DFT results

Calculations on ethanethiol adsorbed on bare Cu(111) slab (cell footprint 0.88 nm²) with transition-state theory on optB88-vdW//r2SCAN+rVV10 (remark: not checked against measurements) yield a Arrhenius activation energy of molecular desorption (250 °C) of 0.69 eV, a log10 of the rate constant of molecular desorption in s⁻¹ (150 °C) of 8.1, a log10 of the rate constant of molecular desorption in s⁻¹ (250 °C) of 9.7, a log10 of the rate constant of molecular desorption in s⁻¹ (350 °C) of 10.7 and a log10 of the rate constant of molecular desorption in s⁻¹ (450 °C) of 11.5.
Calculations on tricarbonyl(2,3-dimethylbutadiene)ruthenium adsorbed on amorphous MoO<sub>3</sub> with an OH density of 4.1 nm⁻², as a model of native Mo oxide (cell footprint 1.46 nm²) with transition-state theory on rev-vdW-DF2//r2SCAN+rVV10 (remark: not checked against measurements; an electron probably moves on adsorption; one patch of a glass that a learned potential made) yield a Arrhenius activation energy of molecular desorption (250 °C) of 0.68 eV, a log10 of the rate constant of molecular desorption in s⁻¹ (150 °C) of 10.5, a log10 of the rate constant of molecular desorption in s⁻¹ (250 °C) of 12.1 and a log10 of the rate constant of molecular desorption in s⁻¹ (350 °C) of 13.1.
Calculations on ZrCl4 adsorbed on a full inhibitor layer of (dimethylamino)trimethylsilane (bound by SiMe3(NMe2) → SiC5H14N* + ½ H2; 2.0 per nm²), less one molecule per cell, on bare W(110) slab (cell footprint 1.48 nm²) with transition-state theory on r2SCAN+rVV10 (remark: not checked against measurements; with estimated vibrations) yield a Arrhenius activation energy of molecular desorption (250 °C) of 3.81 eV, a log10 of the prefactor of molecular desorption in s⁻¹ (250 °C) of 17.7, a log10 of the rate constant of molecular desorption in s⁻¹ (150 °C) of -27.7, a log10 of the rate constant of molecular desorption in s⁻¹ (250 °C) of -19.0 and a log10 of the rate constant of molecular desorption in s⁻¹ (350 °C) of -13.2.
With transition-state theory on rev-vdW-DF2//r2SCAN+rVV10, we obtain for W(CO)6 adsorbed on amorphous SiO<sub>2</sub> surface bearing 4.1 OH groups per nm² (cell footprint 1.45 nm²) (remark: not checked against measurements; one patch of a glass that a learned potential made; the slab has a lower form) a Arrhenius activation energy of molecular desorption (250 °C) of 0.53 eV, a log10 of the rate constant of molecular desorption in s⁻¹ (150 °C) of 11.3 and a log10 of the rate constant of molecular desorption in s⁻¹ (250 °C) of 12.5.
With transition-state theory on optB88-vdW//r2SCAN+rVV10, we obtain for phenol adsorbed on amorphous Si<sub>3</sub>N<sub>4</sub>, surface groups: 4.3 NH<sub>2</sub>/nm² + 4.3 NH/nm² (cell footprint 1.16 nm²) (remark: not checked against measurements; one patch of a glass that a learned potential made; the slab has a lower form) a Arrhenius activation energy of molecular desorption (250 °C) of 1.07 eV, a log10 of the rate constant of molecular desorption in s⁻¹ (150 °C) of 5.0, a log10 of the rate constant of molecular desorption in s⁻¹ (250 °C) of 7.5, a log10 of the rate constant of molecular desorption in s⁻¹ (350 °C) of 9.1 and a log10 of the rate constant of molecular desorption in s⁻¹ (450 °C) of 10.3.
With transition-state theory on rev-vdW-DF2//r2SCAN+rVV10, we obtain for TiCl4 adsorbed on bare Ru(0001) slab (cell footprint 1.01 nm²) (remark: this method missed its lab check on desorption) a Arrhenius activation energy of molecular desorption (250 °C) of 2.86 eV, a log10 of the rate constant of molecular desorption in s⁻¹ (150 °C) of -16.8, a log10 of the rate constant of molecular desorption in s⁻¹ (250 °C) of -10.3, a log10 of the rate constant of molecular desorption in s⁻¹ (350 °C) of -5.9 and a log10 of the rate constant of molecular desorption in s⁻¹ (450 °C) of -2.8.
With transition-state theory on ωB97M-V//r2SCAN+rVV10, we obtain for Mo(CO)6 adsorbed on a full inhibitor layer of HCOOH (bound by HCOOH + OH* → CHO2* + H2O; 4.5 per nm²) on amorphous Al<sub>2</sub>O<sub>3</sub> surface bearing 7.2 OH groups per nm² (cell footprint 1.11 nm²) (remark: not checked against measurements; one patch of a glass that a learned potential made; the slab has a lower form; with estimated vibrations) a Arrhenius activation energy of molecular desorption (250 °C) of 0.53 eV, a log10 of the rate constant of molecular desorption in s⁻¹ (150 °C) of 10.0, a log10 of the rate constant of molecular desorption in s⁻¹ (250 °C) of 11.3 and a log10 of the rate constant of molecular desorption in s⁻¹ (350 °C) of 12.1.
Calculations on tricarbonyl(1,3-cyclohexadiene)ruthenium adsorbed on Cu2O(100) with 5.6 bridging OH per nm² (a model of copper's native oxide) (1.43 nm² cell) with transition-state theory on optB88-vdW//r2SCAN+rVV10 (remark: not checked against measurements) yield a Arrhenius activation energy of molecular desorption (250 °C) of 0.70 eV, a log10 of the rate constant of molecular desorption in s⁻¹ (150 °C) of 9.4, a log10 of the rate constant of molecular desorption in s⁻¹ (250 °C) of 11.0, a log10 of the rate constant of molecular desorption in s⁻¹ (350 °C) of 12.0 and a log10 of the rate constant of molecular desorption in s⁻¹ (450 °C) of 12.8.